{"compound": "rhombohedral ordered MgGe0.5Si0.5O3", "space_group": "R3", "method": "PBEsol", "lowest optical phonon frequency at Γ (imaginary shown as negative) [cm^-1]": 240.0}